Calculated properties

AlTa [P4/mmm] | r2SCAN | density of states within about 0.2 eV of the Fermi level 0.384 states/eV per atom | mean Fermi velocity 6.150 10⁵ m/s